Simulation summary

PET-OMat-S (machine-learned potential) predicts that hexagonal C2 Cu3 Pr1 (P6/mmm, no. 191) has an elastic constant C44 of 21.18 GPa. Stillinger-Weber (force field) predicts that Cd2Hg3S3Se2 (R3m) has an elastic constant C44 of 24.80 GPa, a Poisson's ratio (Hill average) of 0.299, a longitudinal speed of sound in a polycrystal of 3.743 km/s, a transverse speed of sound in a polycrystal of 2.003 km/s and an elastic Debye temperature of 224.4 K. PET-OMat-S (machine-learned potential) predicts that trigonal In1 N1 Sb1 Tl1 (P3m1, no. 156) has an elastic constant C44 of 0.45 GPa and a Poisson's ratio (Hill average) of 0.433. SevenNet-0 (machine-learned potential) gives 2H delafossite copper indium oxide an elastic constant C44 of 12.10 GPa, a Poisson's ratio (Hill average) of 0.397, a longitudinal speed of sound in a polycrystal of 5.179 km/s, a transverse speed of sound in a polycrystal of 2.141 km/s and an elastic Debye temperature of 297.8 K.